At the PBE level, a sulfur substitutional on carbon (S$_{C}$) in InLa$_{3}$C (#221) (12.5% S-doped) shows a density of electronic states g(E) within roughly 0.4 eV on either side of the Fermi level of 0.708 states/eV per atom.

According to LDA, an indium substitutional on silicon (In$_{Si}$) (next to 2 Si, 3 Ti and 4 Zr) in TiZrSi$_{2}$ (#26) (sublattice concentration 1/16) has a density of electronic states g(E) within roughly 0.4 eV on either side of the Fermi level of 0.401 states/eV per atom.